Calculated properties

Calculations on the (C_B–O_N) defect complex in boron nitride (F-43m, no. 216) (charge +1, spin 1/2, about C3v symmetry, nucleus: B with 1 O at 1.53 Å and 3 N at 1.53 to 1.55 Å, 2.91 Å from the atom with the most spin, mean of 3 alike) with PBEsol on HSE06 geometries yield a ¹¹B Fermi contact term A_iso of -1.19 MHz, a dipolar hyperfine coupling T of ¹¹B (A∥ = a_iso + 2T) of 1.06 MHz, a ¹¹B quadrupolar coupling constant CQ of 1.31 MHz and an integrated spin magnetization in the atom's Voronoi volume of 0.002 electrons.